HISS predicts that Si on Al's site in theta-Al2O3 (space group C2/m) (on the Al site with 4 O neighbours at a mean 1.77 Å, net spin 1 μB at charge 0 and 0 μB at charge -1) (remark: one charge is never the lowest (negative U); a lower electronic state was found; such values missed their lab check) has a Franck-Condon photoionization energy for electron release from charge -1 of 2.93 eV and a vertical emission energy for radiative hole capture at charge state -1 of 4.91 eV.

r2SCAN predicts that a pair made of the O vacancy and a substitutional Al impurity at the Hf site (VO–AlHf) in monoclinic HfO2 (at the O site with 3 Hf neighbors (average distance 2.08 Å), spin moment 1 μB in the +2 charge state and 0 μB in the +1 charge state, with the +1 charge state in a metastable structure) (remark: one charge would lose its carrier to a band; the host also self-traps holes; such energies were too low in their lab check) has a vertical photoionisation energy for hole release from charge state +2 of 1.34 eV.